compound & space group & case & theory & surface energy [J/m²] \\
\hline
trigonal Ni$_{7}$Fe$_{2}$ & P$\bar{3}$1m & (0001) slab, 12.0 Å thick film & PET-OMat-S (machine-learned potential) & 1.9 \\